Computed values

Task: estimate the rev-vdW-DF2 result for AlH3(N(CH3)3) adsorbed on Al/Ni-terminated NiAl(110) precovered with 0.6 iPr-amd per nm² (1.64 nm² cell, iPr-amd: N,N'-diisopropylacetamidinate).
Answer: shortest bond from adsorbate Al to surface Ni 2.42 Å, shortest bond from adsorbate Al to surface Al 2.86 Å, shortest bond from adsorbate H to surface Ni 1.56 Å, Al-N bond length within the adsorbate 2.10 Å, longest C-N bond length within the adsorbate 1.49 Å and longest Al-H bond length within the adsorbate 1.85 Å

Q: What does a mean-field microkinetic model on rev-vdW-DF2 (worse than guessing on published processes) give for thermal ALD of NiSi on Ni/Si-terminated NiSi(010) (axes b < a < c) from NiCp(NO), then SiH4, then H2 (doses: 10 Pa for 2 s then 100 Pa for 10 s then 100 Pa for 10 s, with 5 s purges) (remark: this model missed its lab check; growth from the precursor alone may be false; the model has no sink for the precursor's carbon, so any that stays limits growth; saturation is unsure, as dense layers rebuild the surface; no growth of NiSi, with solid Si3N4 favoured; that may be false, as this functional puts deposition too far uphill)?
A: The net Ni growth per cycle (100 °C) is 0.00 atoms/nm² and the net Si growth per cycle (100 °C) is 0.00 atoms/nm².

Q: What does HISS give for an O vacancy with added H near the interface of amorphous HfO2 on amorphous Al2O3 (0.1 Å into the amorphous Al2O3 from interface 1) (remark: one site in one model; the glass itself may hold the carrier; the passivant doesn't stay bonded at the defect; the defect moves or rebonds away from this site; its depth differs with its charge; the same calculation in HSE06 missed its lab check)?
A: The transition level above valence band of amorphous HfO2 (+4/+3) is 0.40 eV.

Task: estimate the DFT-PBEsol result for the band of the symmetric C-H stretch of CH3 bonded to N (6 modes per cell) at the reacting site after the step Mg-O-H* + Hf(NMe2)4 → Mg-O-Hf(NMe2)3* + HNMe2 (earlier: MgCp2 binds at O-H and loses Cp as CpH, then H2O replaces the grafted group's Cp with OH, releasing CpH) on α-cristobalite SiO2(101) slab bearing 4.9 single silanols (≡Si-OH) per square nanometer of surface (computational cell 1.6 nm² in area) (remark: the product may have lower forms).
Answer: mean length of the stretching bonds 1.111 Å